Compound	Space group	Theory	Result
rhombohedral Hf2CuN3	R-3m	HSE06 hybrid DFT	calculated minimum direct band gap 2.69 eV; calculated band gap with SOC 2.41 eV; ρ 9.90 g/cc; energy above the convex hull of competing phases 20 meV per atom
monoclinic TaAlO4	C2/m	HSE06 hybrid DFT	calculated minimum direct band gap 6.12 eV
monoclinic YNa3I2Br4	P21/c	HSE06 hybrid DFT	calculated minimum direct band gap 4.39 eV
monoclinic TaPa2AlN6	P21/c	HSE06 hybrid DFT	calculated minimum direct band gap 1.69 eV
orthorhombic Be2CdSe3	Fdd2	HSE06 hybrid DFT	calculated minimum direct band gap 3.34 eV; calculated band gap with SOC 3.23 eV
Cd4Te2SeS	Pm	HSE06 hybrid DFT	calculated minimum direct band gap 0.98 eV; calculated band gap with SOC 0.69 eV
tetragonal PdSr2Se	I41/amd	HSE06 hybrid DFT	calculated minimum direct band gap 1.52 eV; calculated band gap with SOC 1.39 eV
hexagonal MgBa2H6	P63mc	HSE06 hybrid DFT	calculated minimum direct band gap 4.35 eV; calculated band gap with SOC 3.94 eV